PET-MAD-S 1.6 (machine-learned potential) gives Au2HgSnS2Te2 [#42] a formation energy of -0.10 eV per atom.

PBEsol+SOC gives ThSi2-type BaGe2 a formation energy of -0.57 eV per atom.

MACE-MPA-0 (machine-learned potential) predicts that Cs2PtBi2 [#63] has a formation energy of -0.38 eV per atom.

GGA-PBEsol gives MoRu5 [#65] a formation energy of 0.06 eV per atom.

DFT-LDA predicts that C12Cl8N4S2 [#12] (remark: doubtful: it includes the strain energy of another functional's geometry) has a formation energy of 0.14 eV per atom.

GGA-PBEsol gives CsKCd2As2 [#156] a formation energy of -0.31 eV per atom.

MACE-MPA-0 (machine-learned potential) gives TiNbSe2Te2 [C2/m] (remark: doubtful: it includes the strain energy of another functional's geometry) a formation energy of -0.75 eV per atom.

GGA-PBEsol gives Cu3NiSe2S2 [Cmm2] a formation energy of -0.17 eV per atom.

BLYP predicts that YSe [#186] (remark: doubtful: it relaxed to a cell whose proportions differ from the given one's by over 8%) has a formation energy of -1.41 eV per atom.

GGA-PBEsol predicts that Ir4Ag3 [#139] has a formation energy of 0.22 eV per atom.

GGA-PBEsol predicts that TaSi5C6 [#115] has a formation energy of -0.09 eV per atom.

r²SCAN+SOC gives Sr2IrPt3Tl4 [#115] a formation energy of -0.33 eV per atom.

DFT-LDA gives Ga2TeS [P-3m1] (remark: doubtful: it includes the strain energy of another functional's geometry) a formation energy of -0.48 eV per atom.

r²SCAN predicts that LaAu4Ge3 [#123] has a formation energy of -0.37 eV per atom.

r²SCAN gives Co3Ni [#166] (remark: doubtful: it includes the strain energy of another functional's geometry) a formation energy of 0.00 eV per atom.

MACE-MPA-0 (machine-learned potential) gives SrCd2Bi2 [#164] a formation energy of -0.39 eV per atom.

r²SCAN predicts that HfTi2N3 [#11] has a formation energy of -1.91 eV per atom.

RPA@r²SCAN predicts that HfMn2P2 [I4/mmm] has a formation energy of -0.74 eV per atom.

PBEsol+D3(BJ) gives AuAlO2 [Pna21] (remark: doubtful: it includes the strain energy of another functional's geometry) a formation energy of -1.60 eV per atom.

rVV10 predicts that Ge3S4Te2 [C2/m] has a formation energy of -0.12 eV per atom.

PET-OMat-S (machine-learned potential) gives Ca2AuZn2 [Immm] a formation energy of -0.48 eV per atom.

LAK predicts that KLaBr4 [#123] has a formation energy of -2.35 eV per atom.

PET-OMat-S (machine-learned potential) predicts that Zn3Sn2Se5 [#139] has a formation energy of -0.36 eV per atom.

GGA-PBEsol predicts that NbFeGa5 [#123] has a formation energy of -0.24 eV per atom.